We ran r2SCAN+rVV10 on the etch step (*Si)3SiCl + Cl2(g) → (*Si)2SiCl2 + *SiCl (Cl2 breaking the Si-Si back bond) on Si(111), with one H on each top Si atom (1.15 nm² cell) (remark: not checked against measurements) and found that its E_ads before reaction (negative = bound) is -0.23 eV.
When the etch step (*O)2SiF2 + ClF3(g) → (*O)SiF3 + *OClF2 (ClF3 breaking the Si-O back bond; once the site has reacted with 1 HF) on α-cristobalite SiO2(101) with a surface F concentration of 4.9 × 10¹⁴ atoms/cm² (1.63 nm² supercell) is calculated with HSE06-D3(BJ)//r2SCAN+rVV10 (remark: not checked against measurements), the adsorption energy E_ads before reaction (negative = exothermic) is -0.26 eV.